DFT results

## Bi2WO6 (bismuth tungstate) in C2/m
r2SCAN, without spin-orbit coupling, over all directions results
electron band mass: 2.19 m_e

## Ca2MgWO6 (calcium magnesium tungstate) in P21/c
r2SCAN results
E_f: -3.03 eV per atom

## ZnP in Pbca
r2SCAN+rVV10 results
atomic volume: 17.0 Å^3/atom

## HgCd3O4 in Pmn21
HSEsol results
atomic volume: 16.1 Å^3/atom